According to RPBE, Cl_Cu at the θ-CuAl<sub>2</sub>(001)/TiN(001) CSL interface with Al termination of the θ-CuAl<sub>2</sub> (A = 0.72 nm² per solute, coincidence lattice of 1:4 surface meshes, azimuthal rotation 0°, TiN strained by 0.3% and 0.3%) (remark: not checked against measurements; an idealized interface, with no sites tried inside the TiN; the solute relaxes over 1 Å off that site) has a segregation energy from its most stable form, off the lattice sites beside an empty Cu site, in bulk CuAl2 (negative if bound) (most stable site) of -1.03 eV.